{"compound": "α-cristobalite SiO2(101) at a hydroxyl coverage of 4.9 nm⁻² (one OH per silanol Si)", "system": "reaction O-AlMe(OiPr)* + NH2 → O-Al(OiPr)(CH2)* + NH3 (hydrogen abstraction by a radical; following O-H* + AlMe2(OiPr) → O-AlMe(OiPr)* + CH4; the grafted Al is bonded to one O and one OH of the surface), cell area 1.63 nm²", "method": "RPBE//r²SCAN+rVV10", "remark": "not checked against measurements; a higher saddle may lie on the way; a lower path may exist; depends by tenths of an eV on whether the radical is hydrogen-bonded; depends on whether the radical takes a hydrogen bond", "barrier height ΔE‡ referenced to the adsorbed reactant state [eV]": 0.59}
{"compound": "otherwise bare Si(001)-(2×1)", "system": "reaction SiH2Cl* → SiH2* + Cl* (decomposition of an adsorbed fragment; the group's Cl moves to a surface Si atom that is three or more bonds from its site, and its Si atom bonds to a surface Si atom that is two bonds from its site) at the two atoms of one dimer (Si-SiH2Cl and Si-Cl), 2.36 nm² supercell", "method": "r²SCAN+rVV10", "remark": "this method missed its lab check on barriers; a state with two lone dangling bonds may have a lower, spin-polarized form; the reference surface relaxed to a lower form", "barrier height [eV]": 0.56, "reverse activation energy [eV]": 1.17}
{"compound": "Ge(100)-(2×1), with one Br on each dimer atom", "system": "etch step (*Ge)GeBr3 → *GeBr + GeBr2(g) (GeBr2 leaving; once the site has reacted with 2 Br2), 1.28 nm² cell", "method": "rev-vdW-DF2//r²SCAN+rVV10", "remark": "r2SCAN+rVV10 missed its lab check on barriers; a state is metallic, and so sensitive to the k-mesh; includes the strain of a crowded layer; other bonds change too; the group first parts from its back bond; the path was followed in a higher electronic state", "energy barrier measured from an intermediate state [eV]": 0.57}